Calculations on monoclinic SbO2(OH) in P21/c with DFT (r2SCAN) yield a density of 5.17 g/cm^3, a ΔE vs. competing phases of 17 meV per atom and an E_coh of 3.97 eV atom⁻¹.
Calculations on tetragonal Nb3Tc2 in P4/mmm with r2SCAN+rVV10 yield a density of 9.67 g/cm^3, a ΔE vs. competing phases of 16 meV per atom, an E_coh of 7.07 eV atom⁻¹ and a total DOS at the Fermi energy of 0.47 per eV per atom.
With r2SCAN+rVV10, we obtain for rhombohedral Li3P11 in R3 a density of 1.83 g/cm^3, a ΔE vs. competing phases of 109 meV per atom and an E_coh of 3.34 eV atom⁻¹.
Calculations on orthorhombic PbS3 in Aea2 with r2SCAN+rVV10 yield a density of 5.14 g/cm^3, a ΔE vs. competing phases of 70 meV per atom and an E_coh of 3.35 eV atom⁻¹.
With DFT (r2SCAN), we obtain for LaPS3 in Pna21 a density of 3.78 g/cm^3, a ΔE vs. competing phases of 105 meV per atom and an E_coh of 4.59 eV atom⁻¹.
Calculations on rhombohedral MgZr2H6 in R-3m with DFT (r2SCAN) yield a density of 4.36 g/cm^3, a ΔE vs. competing phases of -17 meV per atom, an E_coh of 3.54 eV atom⁻¹ and a total DOS at the Fermi energy of 0.12 per eV per atom.
With r2SCAN+rVV10, we obtain for Co3Se4 in C2/m a density of 7.05 g/cm^3, a ΔE vs. competing phases of 25 meV per atom, an E_coh of 4.00 eV atom⁻¹ and a total DOS at the Fermi energy of 0.13 per eV per atom. Experimentally, Co3Se4 (bornhardtite, Fd-3m) has a density of 6.17 g/cm³.
Calculations on CaAs3 in P-1 with DFT (r2SCAN) yield a density of 4.70 g/cm^3, a ΔE vs. competing phases of -27 meV per atom, an E_coh of 3.34 eV atom⁻¹ and a total DOS at the Fermi energy of 0.02 per eV per atom. In experiments on CaAs3 (P-1), the density is 4.78 g/cm³ (CaP3 type, X-ray density, X-ray diffraction).